Computed values

Cl<sub>2</sub> on the clean, siloxane-closed (0001) surface of α-quartz SiO<sub>2</sub>, coverage 0.70 per nm², intact / r²SCAN+rVV10 / net Bader charge on the adsorbate: 0.01 e / vacuum level shift on adsorption: 0.01 eV
SiFI2 adsorbed on Si-terminated C54-TiSi2(111) / rev-vdW-DF2 / net Bader charge on the adsorbate: -0.46 e / work function change on adsorption (one adsorbate per 1.36 nm²): 0.45 eV / highest harmonic wavenumber of the adsorbate: 772 cm-1